DFT results

trigonal KCoAu$_{3}$(CN)$_{6}$ in P312 / r2SCAN / magnetisation: 0.11 T
rhombohedral Ca$_{3}$YNi$_{8}$ in R3m / r2SCAN / magnetisation: 0.089 T / spin polarisation at Fermi level: -32 %
tetragonal NbCrPt$_{6}$ in P4/mmm / r2SCAN / magnetisation: 0.35 T / spin polarisation at Fermi level: 44 %
rhombohedral Mn$_{3}$Fe(PO$_{4}$)$_{6}$ in R3 / r2SCAN+U / magnetisation: 0.32 T / spin polarisation at Fermi level: 97 %
tetragonal HfNi$_{9}$Zn$_{2}$ in P4/mmm / r2SCAN / magnetisation: 0.24 T / spin polarisation at Fermi level: -65 %
orthorhombic BiCrO$_{4}$ in Fddd / r2SCAN+U / magnetisation: 0.14 T / spin polarisation at Fermi level: 100 %
orthorhombic Cr$_{3}$Ni$_{5}$ in Cmmm / r2SCAN / magnetisation: 0.56 T / spin polarisation at Fermi level: 32 %
cubic Cs$_{2}$MnPdBr$_{6}$ in Fm-3m / r2SCAN+U+rVV10 / magnetisation: 0.12 T
monoclinic FePd$_{13}$ in C2/m / r2SCAN / magnetisation: 0.44 T / spin polarisation at Fermi level: -63 %
monoclinic Cs$_{3}$Ce$_{2}$BiSe$_{6}$ in C2/m / r2SCAN+rVV10 / magnetisation: 0.056 T
cubic Tl$_{4}$Mg$_{3}$MnF$_{12}$ in Im-3m / r2SCAN+U / magnetisation: 0.21 T
monoclinic K$_{2}$SrHgF$_{8}$ in P2/m / r2SCAN / magnetisation: 0.12 T
NaPtF6 in R-3 / r2SCAN / magnetisation: 0.10 T / spin polarisation at Fermi level: -100 %
CuPtTaO6 in P42nm / r2SCAN+U / magnetisation: 0.24 T / spin polarisation at Fermi level: -90 %
triclinic YZr$_{9}$O$_{20}$ in P1 / r2SCAN / magnetisation: 0.034 T
orthorhombic LaScZn$_{3}$ in Cmcm / r2SCAN / magnetisation: 0.057 T / spin polarisation at Fermi level: 19 %
triclinic C$_{16}$H$_{26}$Cl$_{2}$CoN$_{2}$O$_{2}$ in P-1 / r2SCAN+rVV10 / magnetisation: 0.080 T
tetragonal FePtAl$_{2}$ in P4/mmm / r2SCAN / magnetisation: 0.44 T / spin polarisation at Fermi level: 31 %
rhombohedral K$_{4}$Pu$_{3}$SbS$_{8}$ in R-3m / r2SCAN+rVV10 / magnetisation: 0.41 T
monoclinic La$_{3}$Fe$_{2}$Al$_{3}$ in C2/m / r2SCAN / magnetisation: 0.23 T / spin polarisation at Fermi level: -22 %
monoclinic Fe$_{3}$Pd$_{8}$ in C2/m / r2SCAN / magnetisation: 0.90 T / spin polarisation at Fermi level: -50 %
BaTi10O20 in P-1 / r2SCAN+U / magnetisation: 0.061 T
monoclinic TlCr$_{2}$HfO$_{8}$ in P2/c / r2SCAN+U / magnetisation: 0.057 T / spin polarisation at Fermi level: 100 %
orthorhombic Ti$_{5}$Pt$_{6}$Al in Cmmm / r2SCAN / magnetisation: 0.048 T / spin polarisation at Fermi level: 2 %